Computed values

Within DFT (r2SCAN), Co5Al4Si (space group P4/mmm) is found to have a frozen-geometry energy gain of ferromagnetic over antiparallel order of 5.9 meV per magnetic atom, a shift in FM stabilisation energy relative to antiparallel order for each 1% of volume expansion of -1.20 meV per magnetic atom, a ratio of local moment magnitudes in the ferromagnetic state to those in the antiferromagnetic state of 0.73 and a relative volume excess of the ferromagnetic state over the antiparallel spin state of -0.35 %.
FeCo4Ni4 (space group P-3m1) was studied in DFT (r2SCAN), where its frozen-geometry energy gain of ferromagnetic over antiparallel order equals 17.6 meV per magnetic atom, its shift in FM stabilisation energy relative to antiparallel order for each 1% of volume expansion equals -0.30 meV per magnetic atom, its relative volume excess of the ferromagnetic state over the antiparallel spin state equals -0.21 % and its ratio of local moment magnitudes in the ferromagnetic state to those in the antiferromagnetic state equals 1.02.
MnCo2Al4 (space group R-3m) was studied in DFT (r2SCAN), where its frozen-geometry energy gain of ferromagnetic over antiparallel order equals -15.7 meV per magnetic atom, its shift in FM stabilisation energy relative to antiparallel order for each 1% of volume expansion equals 0.22 meV per magnetic atom, its ratio of local moment magnitudes in the ferromagnetic state to those in the antiferromagnetic state equals 0.98 and its relative volume excess of the ferromagnetic state over the antiparallel spin state equals 0.03 %.